Simulation summary

We ran DFT (r2SCAN) on S on As's site next to a vacancy of In in CuAu-I ordered InGaAs2 in P-4m2 (In and Ga in alternate (001) planes (the real alloy is mostly random), charge -2) (remark: such values missed their lab check, which had only other elements; one k-point can split like atoms by about 0.3 eV) and found that its initial-state Ga 2p binding-energy shift from the perfect crystal (mean over 2 atoms 3.1 Å from the defect's centre) is -0.09 eV, its initial-state In 3d binding-energy shift from the perfect crystal (one atom 3.1 Å from the defect's centre) is 0.01 eV, its initial-state Ga 2p binding-energy shift from the perfect crystal (mean over 2 atoms 4.2 Å from the defect's centre) is -0.55 eV, its initial-state In 3d binding-energy shift from the perfect crystal (mean over 2 atoms 4.2 Å from the defect's centre) is -0.51 eV, its initial-state Ga 2p binding-energy shift from the perfect crystal (one atom 4.3 Å from the defect's centre) is -0.56 eV and its initial-state Ga 2p binding-energy shift from the perfect crystal (one atom 4.4 Å from the defect's centre) is -0.58 eV.
When a nearest-neighbor N_P–H_i pair in zinc blende GaP (charge +1) is calculated with DFT (r2SCAN) (remark: such values missed their lab check, which had only other elements; one k-point can split like atoms by about 0.3 eV), the initial-state Ga 2p binding-energy shift from the perfect crystal (mean over 3 atoms 2.2 Å from the defect's centre) is 0.64 eV, the initial-state Ga 2p binding-energy shift from the perfect crystal (one atom 2.9 Å from the defect's centre) is 1.02 eV, the initial-state P 2p binding-energy shift from the perfect crystal (mean over 4 atoms 3.8 Å from the defect's centre, the lower in value of 2 sorts there) is 0.29 eV, the initial-state P 2p binding-energy shift from the perfect crystal (mean over 3 atoms 3.8 Å from the defect's centre, the higher in value of 2 sorts there) is 0.51 eV, the initial-state P 2p binding-energy shift from the perfect crystal (mean over 3 atoms 4.0 Å from the defect's centre) is 0.19 eV and the initial-state Ga 2p binding-energy shift from the perfect crystal (one atom 5.9 Å from the defect's centre) is 0.33 eV.